First-principles data

Compound	Case	Method	Remark	Quadrupole coupling C_Q of ²H [MHz]	Field-gradient asymmetry η
Ga<sub>2</sub>O<sub>3</sub> in the amorphous state	H atom (neighbours Ga at 1.59 Å (which has 3 O), Ga at 1.93 Å (4 O); nearest O at 2.26 and 2.42 Å) at an O vacancy holding one H (charge -1; as H on metal; the missing O was bonded to 3 Ga; nearest metals Ga at 1.3 Å, Ga at 1.8 Å, Ga at 2.5 Å, Ga at 3.0 Å and Ga at 3.1 Å)	HSE06 on r2SCAN geometries	such values missed their lab check, which had only other elements; a learned potential made the glass; metals trap two of the electrons, and in HSE06 such forms are almost never as stable as charge +1	0.073	0.30
amorphous In-Ga-Zn oxide (In:Ga:Zn = 3:1:2)	H atom (neighbours Zn at 1.71 Å (which has 4 O), In at 1.88 Å (4 O); nearest O at 2.55 and 2.59 Å) at interstitial H (charge -1; as H on metal; nearest metals Zn at 1.7 Å, In at 1.9 Å, In at 2.8 Å, Zn at 3.0 Å and Zn at 3.2 Å)	r2SCAN	such values missed their lab check, which had only other elements; a learned potential made the glass; usually not the lowest form at this charge; includes a lasting rearrangement of the glass	0.051	0.57
amorphous InGaZnO4 of low density (5.24 g/cm³)	H atom (of a hydroxyl; nearest O at 0.975 and 2.36 Å; its O has Zn at 2.20 Å (which has 4 O), In at 2.21 Å (5 O), In at 2.26 Å (5 O)) at interstitial H (charge +1; as a hydroxyl; nearest metals Zn at 2.6 Å, In at 2.6 Å, In at 2.7 Å, Zn at 2.9 Å and Zn at 3.1 Å)	HSE06 on r2SCAN geometries	such values missed their lab check, which had only other elements; a learned potential made the glass	0.275	0.04
amorphous oxide with a metal composition of In:Ga:Zn = 1:1:4	H atom (neighbours Zn at 1.74 Å (which has 3 O), Zn at 1.77 Å (3 O), Zn at 2.15 Å (3 O); nearest O at 2.95 and 3.02 Å) at an O vacancy holding one H (charge +1; as H on metal; the missing O was bonded to 4 Zn; nearest metals Zn at 2.0 Å, Zn at 2.0 Å, Zn at 2.0 Å, Zn at 3.0 Å and Zn at 3.4 Å)	HSE06 on r2SCAN geometries	such values missed their lab check, which had only other elements; a learned potential made the glass	-0.039	0.53
amorphous oxide with a metal composition of In:Ga:Zn = 3:1:1	H atom (of a hydroxyl; nearest O at 0.977 and 2.17 Å; its O has In at 2.28 Å (which has 6 O), In at 2.30 Å (6 O), In at 2.31 Å (6 O)) at interstitial H (charge +1; as a hydroxyl; nearest metals In at 2.6 Å, Zn at 2.7 Å, In at 2.7 Å, Ga at 2.7 Å and In at 2.8 Å)	LAK on r2SCAN geometries	such values missed their lab check, which had only other elements; a learned potential made the glass	0.264	0.03
amorphous indium gallium oxide with an atomic In:Ga ratio of 2:1	H atom (neighbours Ga at 1.54 Å (which has 3 O); nearest O at 2.46 and 2.53 Å) at interstitial H (charge -1; as H on metal; nearest metals Ga at 1.5 Å, Ga at 2.6 Å, Ga at 2.9 Å, In at 2.9 Å and In at 3.3 Å)	r2SCAN	such values missed their lab check, which had only other elements; a learned potential made the glass; usually not the lowest form at this charge; includes a lasting rearrangement of the glass	0.080	0.04
In<sub>2</sub>O<sub>3</sub> in the amorphous state	H atom (neighbours In at 1.79 Å (which has 5 O), In at 1.86 Å (4 O); nearest O at 2.31 and 2.59 Å) at interstitial H (charge -1; as H on metal; nearest metals In at 1.8 Å, In at 1.9 Å, In at 2.8 Å, In at 2.9 Å and In at 3.5 Å)	r2SCAN	such values missed their lab check, which had only other elements; a learned potential made the glass; usually not the lowest form at this charge	0.078	0.14
amorphous In-Ga-Zn oxide (In:Ga:Zn = 5:1:6)	H atom (neighbours Zn at 1.75 Å (which has 4 O), In at 1.89 Å (5 O); nearest O at 2.52 and 2.62 Å) at an O vacancy holding two H (charge 0; as two H on metals; the missing O was bonded to 2 In and 1 Ga; nearest metals Ga at 1.8 Å, In at 2.1 Å, Zn at 3.0 Å, In at 3.2 Å and Zn at 3.4 Å)	HSE06 on r2SCAN geometries	such values missed their lab check, which had only other elements; a learned potential made the glass; includes a lasting rearrangement of the glass	0.042	0.76